Simulation summary

Task: estimate the PBEsol on r2SCAN+rVV10 geometries result for potassium- and Ta-codoped perovskite BaTiO₃ (2 K for Ba, 2 Ta for Ti, 8 f.u.) (stress-free SQS, one configuration, sp. gr. Cm, pseudocubic c ≥ b ≥ a) (remark: this method missed its lab check).
Answer: ion-clamped dielectric constant in the a direction 5.77, high-frequency dielectric constant along b 5.77 and ε_∞ (E ∥ c) 5.54

Q: What does HISS give for a non-defective Si–O bond near the interface of amorphous SiO₂ on the β-Ga₂O₃(2̄01) surface (1.7 Å into the amorphous SiO2 from interface 1, total charge 0, reaction: Si-O + H2 → Si-H + H-O) (remark: one path at one site in one model; the bonds that change differ from those named; an end point may not be fully relaxed; the reactants have a lower arrangement; not checked against measurements)?
A: The ΔE_IS vs. neutral site + H₂(g) is 0.65 eV.

Task: estimate the PBEsol on r2SCAN geometries result for Al diffusing by the vacancy mechanism in Mo₃Si in No. 223 (on the Mo sublattice, in a pair with one Mo vacancy) (remark: not checked against measurements).
Answer: impurity–vacancy binding energy (positive if attractive) 0.39 eV

Q: What does HSE06 give for Li replacing Zn complexed with Mg replacing Zn (Li_{Zn}–Mg_{Zn}) in ZnO (charge 0, spin 1/2, about Cs symmetry, nucleus: Mg with 4 O at 1.93 to 1.97 Å, part of the defect, 3.28 Å from the atom with the most spin) (remark: the isotropic part lacks core polarization)?
A: The ²⁵Mg HFC principal component A_ii (smallest in magnitude) is 0.01 MHz, the intermediate-magnitude principal value of the ²⁵Mg hyperfine tensor is 0.24 MHz and the largest-magnitude principal value of the ²⁵Mg hyperfine tensor is 0.30 MHz.

Q: What does r2SCAN give for an O atom (bonded to 4 In at 2.10 to 2.20 Å) in non-crystalline In₂O₃ (quenched structure 6, no defects) (remark: such values missed their lab check; a learned potential made the glass)?
A: The ¹⁷O quadrupole coupling constant (C_Q) is -1.48 MHz and the quadrupolar asymmetry is 0.26.

Q: What does harmonic transition-state theory on r2SCAN+rVV10//rev-vdW-DF2 give for H₂O* → OH* + H* on Ru(0001) precovered with 11.8 F/nm² (surface cell area 1.02 nm²) (remark: the same calculation in rev-vdW-DF2 missed its lab check on clean surfaces' barriers; the barrier may be too high, as the path starts above the reactants' lowest state)?
A: The lg(k_fwd/s⁻¹) at 200 °C is -11.9, the lg(k_fwd/s⁻¹) at 300 °C is -7.5, the lg(k_fwd/s⁻¹) at 400 °C is -4.4, the log10 of the backward rate constant in site⁻¹ s⁻¹ at 300 °C and unit coverages is 4.8 and the log10(reaction probability per collision from the gas) at 300 °C, site blocking by the layer ignored is -11.3.

Task: estimate the PBEsol ΔSCF on r2SCAN geometries result for a missing Se atom (V_{Se}) in ZnSe (charge +2, atom: Zn with 3 Se at 2.37 Å, 3.1 Å from the defect) (remark: such values missed their lab check, which had only other elements).
Answer: ΔBE(Zn 2p) vs. defect-free bulk 1.12 eV

Task: estimate the harmonic transition-state theory on rev-vdW-DF2 result for Si₂H₆* → 2 SiH₃* at the Co/Si-terminated CoSi(100) surface covered beforehand by 4.3 PF₃ per square nanometre (surface cell area 1.17 nm²) (remark: this method missed its lab check on clean surfaces' barriers; the barrier may be too high, as the path starts above the reactants' lowest state; a lower path, on which other bonds change too, may exist).
Answer: lg(k_fwd/s⁻¹) at 200 °C -7.5, lg(k_fwd/s⁻¹) at 300 °C -4.2, lg(k_fwd/s⁻¹) at 400 °C -1.9, log10 of the backward rate constant in site⁻¹ s⁻¹ at 300 °C and unit coverages -9.9 and log10(reaction probability per collision from the gas) at 300 °C, site blocking by the layer ignored -11.5

Q: What does LAK on r2SCAN geometries give for an O atom (bonded to 2 Ga and 1 Zn; 3.71 Å from the defect) at an O vacancy with one H 2.1 Å away (charge -1; as H on metal; the missing O was bonded to 1 Ga and 3 Zn; the metals nearest to the vacant site are Ga at 1.7 Å, Zn at 1.8 Å, Zn at 2.0 Å, Zn at 2.6 Å and Zn at 2.7 Å) in a-InGaZnO₄ cooled at a rate of 270 × 10¹² K/s (remark: such values missed their lab check; a learned potential made the glass; it may ionize in a larger cell; metals trap two of the electrons, and in HSE06 such forms are almost never as stable as charge +1; includes a lasting rearrangement of the glass)?
A: The ¹⁷O quadrupole coupling constant (C_Q) is 3.36 MHz.

Q: What does TASK on r2SCAN geometries give for sulfur-doped InSb (F-43m) with a dopant concentration of 4.5×10²⁰ atoms/cm³ (3.12% of the antimony replaced) (periodically arranged neutral impurities, cell dimensions from r2SCAN+rVV10 for the undoped crystal, no spin-orbit interaction) (remark: the same calculation in HSE06 missed its lab check; the sampled k-points may miss some valleys)?
A: The optical effective mass of electrons m*_opt is 0.218 m0 and the intraband plasma frequency is 1.69 eV.

Q: What does r2SCAN give for an O atom (bonded to 4 In; 3.00 Å from the defect) at an O vacancy (charge +2; the missing O was bonded to 3 In; nearest metals In at 2.1 Å, In at 2.1 Å, In at 2.7 Å, Zn at 3.0 Å and In at 3.8 Å) in amorphous In-Zn-O with In:Zn = 5:1 (remark: not checked against measurements; a learned potential made the glass; without the cell's charged background, about 0.2 eV higher per unit of positive charge; with the core hole its sign may differ)?
A: The initial-state O 1s core-level binding energy shift relative to the O average in the defect-free film is -0.02 eV and the O 1s binding energy shift without final-state effects, relative to the same atom in the absence of the defect is -0.04 eV.

Q: What does r2SCAN on r2SCAN+rVV10 geometries give for a surface Al atom (bonded to F and 3 N; 1.7 Å below the adsorbate-free surface's top heavy atom; one of 3 alike) beside intact adsorbed AlMe3 on AlN(0001) with 75% F coverage relative to the top-layer Al sites (coverage 1.00 × 10¹⁴ cm⁻²) (remark: the slab has an unscreened polarization field; a bond of the surface opens)?
A: The Al Bader charge (ground state) is 2.43 e, the Bader charge on core-ionised Al, counting the hole's positive charge is 2.79 e and the range of initial-state Al 2p3/2 core-level shifts among like atoms (max − min) is 0.18 eV.

Task: estimate the HSE06-D3(BJ)//r2SCAN+rVV10 result for the reaction N2H4(g) → NH2* + NH2* (dissociative adsorption; NH2 goes to the Ga atom and NH2 to the N atom) at two top atoms that face each other across a trough (bare Ga and bare N) on clean GaN(101̄0) surface (1.32 nm² surface cell) (remark: not checked against measurements).
Answer: adsorption energy before reaction (negative if bound) -2.11 eV and E_rxn (product vs. separated reactants) -1.59 eV

Task: estimate the LAK on r2SCAN geometries result for a Ga atom (bonded to 4 O; 3.50 Å from the defect) at an O vacancy with one H 3.5 Å away (charge -1; as H on metal; the missing O was bonded to 2 Ga and 1 Zn; the metals nearest to the vacant site are Ga at 1.3 Å, Ga at 1.8 Å, Zn at 2.1 Å, Ga at 3.2 Å and Ga at 3.5 Å) in amorphous Ga-Zn-O with Ga:Zn = 2:1 (remark: such values missed their lab check; a learned potential made the glass; metals trap two of the electrons).
Answer: quadrupole interaction constant C_Q of the ⁷¹Ga nucleus -14.6 MHz

Task: estimate the rev-vdW-DF2//r2SCAN+rVV10 result for the etch step (*NH)2(*O)Si(OH) + HF(g) + HF(g) → (*NH)2(*O)SiF + HF(g) + H2O(g) (HF replacing OH, with a second HF as the proton's relay) on amorphous Si2N2O with 1.7 NH2, 3.4 OH and 3.4 NH per nm² (at the Si that starts bonded to O at 1.62, O at 1.66, N at 1.70 and N at 1.73 Å, whose 1.62 Å bond breaks, 1.18 nm² cell) (remark: r2SCAN+rVV10 missed its lab check on barriers; a higher saddle may lie on the way; its edge-sharing tetrahedra may be unusually reactive; one patch of a glass that a learned potential made; one site of one small amorphous model; the saddle covers only a later part of the step; the saddle covers only part of the step; the surface is metastable, as it has a lower form).
Answer: energy barrier for the back reaction from the adsorbed product complex 0.89 eV

Q: What does HSE06-D3(BJ)//r2SCAN+rVV10 give for a neutral In atom on Ge's site in hydrogen-covered germanium (110) surface (1.36 nm² surface cell) (remark: r2SCAN+rVV10 missed its lab check)?
A: The E_seg (layer 6 → top layer), negative if favorable is 0.18 eV, the segregation energy from the 6th to the 2nd atomic layer, negative if favorable is -0.01 eV, the energy change on moving the atom from the sixth layer to the third layer is 0.02 eV, the ΔE(6→4), negative when favorable is -0.02 eV and the segregation energy, sixth atomic layer to topmost atomic layer, H on the receiving site released to the gas as ½ H₂ (negative if segregation is favoured) is -0.37 eV.

Task: estimate the r2SCAN result for O in the Σ5 (001) twist grain boundary of FCC Rh (solute on the Rh site 0.4 Å away from the interface plane, boundary area of 0.72 nm² per solute atom) (remark: this method missed its lab check; the solute relaxes over 1 Å off that site).
Answer: segregation energy from interstitial solution in bulk rhodium (negative when the solute is bound) -1.04 eV

Task: estimate the HSE06 result for a Si dangling bond (backed by three O) with Sb in place of the Si near the interface of SiO2 on Si0.75Ge0.25(110) strained to Si (4.3 Å from interface 2 on the amorphous SiO₂ side) (remark: one site in one model; not checked against measurements).
Answer: passivation reaction energy (negative if exothermic) exchanging atoms with rhombohedral Sb and Si (Fermi level at mid-gap of Si0.75Ge0.25) 1.77 eV

Q: What does RPBE//r2SCAN+rVV10 give for the removal of one surface atom as WO2Br2(g) on initially bare monoclinic WO₃ (001) surface after exchanging 1.8 O nm⁻² for 2 Br apiece (1.08 nm² surface cell) (remark: not checked against measurements; an upper bound)?
A: The lowest-energy removal cost among the sites examined, any ligands taken off the surface is 0.44 eV.

Task: estimate the r2SCAN result for S on Si's site with added H near the interface of HfO2/SiO2 on Si0.75Ge0.25(001) strained to Si (2.5 Å into the Si0.75Ge0.25 from interface 1, the upper (001) face of Si0.75Ge0.25 against SiO2) (remark: one site in one model; this method missed its lab check).
Answer: Si-H bond length, charge state +1 1.473 Å, harmonic Si-H stretch wavenumber, charge state +1 2276 cm-1, anharmonic ν̃(Si–H) stretch, charge state +1 2202 cm-1, harmonic ω(Si-D) at charge state +1 1638 cm-1 and anharmonic Si-deuterium stretching vibrational frequency in the +1 charge state 1600 cm-1

Q: What does PBEsol give for a 2-atom Al cluster on α-cristobalite SiO2(101) with 2.4 OSiMe3 and 2.4 OH per nm² (lowest form found, unreacted with the surface) (remark: the same calculation in r2SCAN+rVV10 missed its lab check; may include a change of the surface itself; an atom lies within the surface)?
A: The E_form per atom (vs. bulk metal) is 2.66 eV and the E_b = (E_slab + n E_atom − E_cluster/slab)/n is 1.15 eV.

Task: estimate the binary-encounter-Bethe (BEB) theory on G0W0 levels//ωB97X-D3(BJ) result for gaseous SbHF2 (name: difluorohydridoantimony) (remark: not checked against measurements).
Answer: Maxwellian-averaged ionization rate coefficient at an electron temperature of 2 eV 8.1e-17 m³/s, Maxwellian-averaged ionization rate coefficient at an electron temperature of 3 eV 8.1e-16 m³/s, Maxwellian-averaged ionization rate coefficient at an electron temperature of 5 eV 6.3e-15 m³/s and Maxwellian-averaged ionization rate coefficient at an electron temperature of 10 eV 3.8e-14 m³/s

Q: What does HSE06 on r2SCAN geometries give for Rh_i in amorphous MgSiO₃ (averaged over cells with only the lowest-energy site of each counted) (remark: not checked against measurements; a learned potential made the glass)?
A: The charge-state transition level (3+/2+) referenced to the VBM is 1.61 eV, the charge-state transition level (2+/+) referenced to the VBM is 1.84 eV, the charge-state transition level (+/0) referenced to the VBM is 3.66 eV and the charge-state transition level (0/−) referenced to the VBM is 3.82 eV.

Q: What does optB88-vdW//rev-vdW-DF2 give for the reaction Al(CH3CH(CH2)CH3)3* + RuCl2(CO)3* → Al(CH3CH(CH2)CH3)3Cl* + RuCl(CO)3* on Al/Ru-terminated RuAl(110) (remark: this method puts whole depositions too far uphill)?
A: The reaction energy for separately adsorbed reactants and products is 0.02 eV.